Simulation summary

| Crystal | Space group | Case | observed | Functional | Result |
|---|---|---|---|---|---|
| intermetallic Nb2Ni | Fmmm | - | - | r2SCAN meta-GGA | crystal density 8.80 g/cm3; formation energy with respect to competing phases 74 meV atom⁻¹; cohesive energy Ec 5.93 eV/atom; DOS at the Fermi level 0.73 per eV per atom |
| Cd3Ag2SiSe6 | Cc | - | - | r2SCAN+rVV10 | crystal density 5.86 g/cm3; formation energy with respect to competing phases 14 meV atom⁻¹; cohesive energy Ec 3.14 eV/atom |
| WAsS | R-3m | - | - | r2SCAN+rVV10 | crystal density 8.68 g/cm3; formation energy with respect to competing phases 111 meV atom⁻¹; cohesive energy Ec 5.24 eV/atom |
| Mo4Al3Ge5 | P3212 | - | - | r2SCAN meta-GGA | crystal density 7.67 g/cm3; formation energy with respect to competing phases 5 meV atom⁻¹; cohesive energy Ec 4.62 eV/atom; DOS at the Fermi level 0.62 per eV per atom |
| GeS2 | I-42d | - | GeS2 (phase not stated): density 2.94 g/cm³ (287 K), cohesive energy 3.63 eV per atom (heats of formation) | r2SCAN meta-GGA | crystal density 3.13 g/cm3; formation energy with respect to competing phases 7 meV atom⁻¹; cohesive energy Ec 3.66 eV/atom |
| intermetallic Sc2ZnGa8 | P4/mmm | - | - | r2SCAN meta-GGA | crystal density 6.21 g/cm3; cohesive energy Ec 3.24 eV/atom; DOS at the Fermi level 0.356 per eV per atom |
| Y2SeS2 | P-3m1 | - | - | r2SCAN meta-GGA | crystal density 4.33 g/cm3; formation energy with respect to competing phases 74 meV atom⁻¹; cohesive energy Ec 5.60 eV/atom |
| CuLi2BN2 | P4_2/mnm | - | - | r2SCAN+rVV10 | crystal density 3.36 g/cm3; formation energy with respect to competing phases 143 meV atom⁻¹; cohesive energy Ec 4.55 eV/atom |
| LuHfPt2SnBi | P-4m2 | - | - | r2SCAN meta-GGA | crystal density 13.07 g/cm3; formation energy with respect to competing phases 21 meV atom⁻¹; cohesive energy Ec 5.67 eV/atom |
| intermetallic Ta3Al | Pm-3n | - | - | r2SCAN meta-GGA | crystal density 13.61 g/cm3; formation energy with respect to competing phases 76 meV atom⁻¹; cohesive energy Ec 7.02 eV/atom; DOS at the Fermi level 1.35 per eV per atom |
| Ir3Os3SrBa2B6 | Cmme | - | - | r2SCAN meta-GGA | crystal density 9.85 g/cm3; formation energy with respect to competing phases 29 meV atom⁻¹; cohesive energy Ec 6.36 eV/atom; DOS at the Fermi level 0.43 per eV per atom |
| HfW2N4 | Pbcm | - | - | r2SCAN meta-GGA | crystal density 12.71 g/cm3; cohesive energy Ec 7.07 eV/atom |
| bismuth manganese titanium oxide (Bi2MnTiO6) | P1 | - | - | r2SCAN+U | crystal density 7.11 g/cm3 |
| NaCs2P3O9 | P2_13 | - | - | r2SCAN meta-GGA | crystal density 3.30 g/cm3; formation energy with respect to competing phases 19 meV atom⁻¹; cohesive energy Ec 4.96 eV/atom |
| Zn4Si10O23F2 | C2 | - | - | r2SCAN meta-GGA | crystal density 2.87 g/cm3; formation energy with respect to competing phases 28 meV atom⁻¹; cohesive energy Ec 5.82 eV/atom |
| Al19CrO30 | P1 | - | - | r2SCAN+U | crystal density 4.05 g/cm3; formation energy with respect to competing phases 5 meV atom⁻¹ |
| intermetallic PtGa | P-62m | - | - | r2SCAN meta-GGA | crystal density 12.52 g/cm3; cohesive energy Ec 4.88 eV/atom; DOS at the Fermi level 0.248 per eV per atom |
| SnCa2GeTe4 | Pm | no spin | - | r2SCAN+rVV10 | crystal density 5.19 g/cm3; cohesive energy Ec 3.77 eV/atom |
| magnesium tantalum nitride (Mg3Ta2N5) | C2/m | - | - | r2SCAN meta-GGA | crystal density 8.18 g/cm3; cohesive energy Ec 5.80 eV/atom; DOS at the Fermi level 0.137 per eV per atom |
| potassium titanium oxide (K2Ti4O9) | C2/c | - | - | r2SCAN+U | crystal density 3.43 g/cm3; formation energy with respect to competing phases 20 meV atom⁻¹ |
| hafnium nitride (Hf16N15) | Im-3m | - | - | r2SCAN meta-GGA | crystal density 13.74 g/cm3; formation energy with respect to competing phases 32 meV atom⁻¹; cohesive energy Ec 7.44 eV/atom; DOS at the Fermi level 0.25 per eV per atom |
| lanthanum nickel oxide (LaNiO) | R-3m | - | - | r2SCAN meta-GGA | crystal density 6.72 g/cm3; formation energy with respect to competing phases 149 meV atom⁻¹; cohesive energy Ec 5.82 eV/atom |
| SiBAs | Imm2 | - | - | r2SCAN meta-GGA | crystal density 4.03 g/cm3; formation energy with respect to competing phases 153 meV atom⁻¹; cohesive energy Ec 4.57 eV/atom |
| intermetallic Fe4Ni | I4/m | - | - | OFR2 | crystal density 8.32 g/cm3; DOS at the Fermi level 0.73 per eV per atom |
| SrHgSiS4 | Pnn2 | - | - | r2SCAN+rVV10 | crystal density 4.42 g/cm3; formation energy with respect to competing phases -15 meV atom⁻¹; cohesive energy Ec 4.00 eV/atom |
| titanium vanadium oxide (TiV2O3) | P-3m1 | - | - | r2SCAN meta-GGA | crystal density 5.56 g/cm3; formation energy with respect to competing phases 189 meV atom⁻¹; cohesive energy Ec 6.06 eV/atom |
| cubic perovskite NbBaO3 | Pm-3m | - | - | r2SCAN meta-GGA | crystal density 6.70 g/cm3; formation energy with respect to competing phases -21 meV atom⁻¹; cohesive energy Ec 6.51 eV/atom |
| hafnium zirconium carbide (HfZrC) | R-3m | - | - | r2SCAN meta-GGA | crystal density 9.49 g/cm3; formation energy with respect to competing phases 36 meV atom⁻¹; cohesive energy Ec 7.31 eV/atom; DOS at the Fermi level 0.43 per eV per atom |
| Sc3Rh4Al | P4/mmm | - | - | DFT (PBEsol) | crystal density 7.75 g/cm3; formation energy with respect to competing phases 20 meV atom⁻¹; DOS at the Fermi level 0.27 per eV per atom |
| KBaTiNbO6 | R3m | - | - | r2SCAN meta-GGA | crystal density 5.28 g/cm3; formation energy with respect to competing phases 6 meV atom⁻¹; cohesive energy Ec 6.19 eV/atom |
| Al4BiSb3 | R3m | - | - | r2SCAN meta-GGA | crystal density 4.70 g/cm3; formation energy with respect to competing phases 4 meV atom⁻¹; cohesive energy Ec 3.24 eV/atom |
| zirconium aluminum carbide (Zr8Al4C11) | P6_3/mmc | - | - | r2SCAN meta-GGA | crystal density 5.64 g/cm3; formation energy with respect to competing phases 99 meV atom⁻¹; cohesive energy Ec 6.94 eV/atom; DOS at the Fermi level 0.16 per eV per atom |